Calculated properties

Ti2CS (P63/mmc) was studied in LAK, where its bulk modulus equals 183 GPa. When it is measured, the bulk modulus is 140 GPa (hexagonal MAX phase, polycrystal, 298 K, sound velocities).